First-principles data

rock-salt lead selenide (110) [No. 225], t<sub>film</sub> = 6.4 Å by r2SCAN meta-GGA -> electron work function 4.33 eV
NiAs-type manganese antimonide (10-10), t<sub>film</sub> = 7.1 Å by DFT (PBE) -> electron work function 4.66 eV
gamma′-AlCu<sub>3</sub> (100), t<sub>film</sub> = 4.2 Å by DFT-LDA -> electron work function 4.72 eV
HfNbC2 [R-3m], (10-10) surface, 5.5 Å film by r2SCAN meta-GGA -> electron work function 4.02 eV
bcc vanadium (110), t<sub>film</sub> = 12.6 Å by vdW-DF-C09 -> electron work function 4.45 eV [observed: V (Im-3m): work function 4.11 eV (mean of literature values)]
NiPS4 [C2/m], sheet, 2 layers by rVV10 -> electron work function 5.56 eV
CuZrSiP (100) [No. 129], t<sub>film</sub> = 7.1 Å by r2SCAN meta-GGA -> electron work function 4.74 eV
TiWCP [R3m], (11-20) surface, 6.3 Å film by DFT (PBE) -> electron work function 3.98 eV
hexagonal lithium zinc antimonide (10-10), t<sub>film</sub> = 3.9 Å by DFT (PBE) -> electron work function 4.16 eV
iron mononitride, (110)-oriented slab, t ≈ 9 Å, outermost Fe atoms replaced with Al by DFT (PBE) -> electron work function 4.50 eV
orthorhombic tungsten diphosphide (010), t<sub>film</sub> = 11.1 Å by r2SCAN meta-GGA -> electron work function 4.93 eV
Ga<sub>6</sub>TaY (100) [No. 107], t<sub>film</sub> = 10.0 Å by r2SCAN meta-GGA -> electron work function 4.02 eV
fcc titanium (001), t<sub>film</sub> = 14.2 Å by revPBE -> electron work function 3.87 eV [observed: Ti (hcp, P63/mmc): work function 4.33 eV]
tantalum nitride, (11-20)-oriented slab, t ≈ 7 Å, outermost Ta atoms replaced with Nb by RPBE -> electron work function 3.87 eV
MnNaP (100) [No. 129], t<sub>film</sub> = 11.1 Å by DFT (PBEsol) -> electron work function 3.20 eV
Ta<sub>2</sub>HfC<sub>3</sub> (010) [No. 71], t<sub>film</sub> = 6.7 Å by r2SCAN meta-GGA -> electron work function 3.29 eV